We ran r2SCAN on Sn2WNb3 (space group Amm2) and found that its density is 10.41 g/cm³, its mean distance to the nearest neighbour is 2.852 Å, its lattice constant a is 4.954 Å, its lattice constant b is 4.952 Å, its lattice constant c is 9.104 Å and its mean distance from the W site to its 14 nearest neighbours is 3.088 Å. We ran r2SCAN on SnMgLi2Se4 (space group I-4) and found that its density is 3.799 g/cm³, its mean distance to the nearest neighbour is 2.550 Å, its lattice constant a is 5.982 Å, its lattice constant c is 11.55 Å and its mean distance from the Li site to its 4 nearest neighbours is 2.566 Å. Experiment gives SnMgLi2Se4 (orthorhombic) a density of 3.867 g/cm³ (calculated from X-ray cell). We ran rev-vdW-DF2 on PN (space group C2/m) and found that its density is 1.849 g/cm³, its mean distance to the nearest neighbour is 1.692 Å, its lattice constant a is 5.732 Å, its lattice constant b is 3.303 Å, its β of the conventional cell is 107.3 ° and its mean distance from the P site to its 3 nearest neighbours is 2.279 Å. When VCrNi8 (space group P4/m) is calculated with r2SCAN, the density is 8.941 g/cm³, the mean distance to the nearest neighbour is 2.451 Å, the lattice constant a is 5.554 Å, the lattice constant c is 3.446 Å and the mean distance from the V site to its 12 nearest neighbours is 2.476 Å. We ran PBEsol on LaAgSn (space group P63mc) and found that its density is 7.913 g/cm³, its mean distance to the nearest neighbour is 2.944 Å, its lattice constant a is 4.786 Å, its lattice constant c is 7.732 Å and its mean distance from the Ag site to its 10 nearest neighbours is 3.206 Å. We ran r2SCAN+D3(BJ) on MoTiS4 (space group R3m) and found that its density is 4.107 g/cm³, its mean distance to the nearest neighbour is 2.412 Å, its lattice constant a is 3.244 Å, its lattice constant c is 36.20 Å and its mean distance from the Ti site to its 6 nearest neighbours is 2.408 Å. When WVSi2C4 (space group P3m1) is calculated with r2SCAN, the density is 6.316 g/cm³, the mean distance to the nearest neighbour is 1.905 Å, the lattice constant a is 3.100 Å, the lattice constant c is 10.71 Å and the mean distance from the V site to its 4 nearest neighbours is 1.931 Å. We ran r2SCAN on AgMgSr (space group P4/nmm) and found that its density is 4.255 g/cm³, its mean distance to the nearest neighbour is 3.057 Å, its lattice constant a is 4.636 Å, its lattice constant c is 7.983 Å and its mean distance from the Ag site to its 4 nearest neighbours is 2.864 Å. When InAcSe2 (space group R-3m) is calculated with r2SCAN, the density is 6.058 g/cm³, the mean distance to the nearest neighbour is 3.189 Å, the lattice constant a is 4.551 Å, the lattice constant c is 22.91 Å and the mean distance from the In site to its 6 nearest neighbours is 3.380 Å. We ran r2SCAN on Zn6CdTe7 (space group R3m) and found that its density is 5.625 g/cm³, its mean distance to the nearest neighbour is 2.657 Å, its lattice constant a is 4.363 Å, its lattice constant c is 75.10 Å and its mean distance from the Te site to its 4 nearest neighbours is 2.677 Å. When Y2Rh2PbSi (space group Imma) is calculated with r2SCAN, the density is 8.114 g/cm³, the mean distance to the nearest neighbour is 2.696 Å, the lattice constant a is 6.021 Å, the lattice constant b is 6.046 Å, the lattice constant c is 13.92 Å and the mean distance from Si to its 4 nearest neighbours is 2.468 Å. We ran r2SCAN on B6P2AsSb3 (space group P3m1) and found that its density is 5.162 g/cm³, its mean distance to the nearest neighbour is 2.081 Å, its lattice constant a is 3.504 Å, its lattice constant c is 17.15 Å and its mean distance from the B site to its 4 nearest neighbours is 2.147 Å.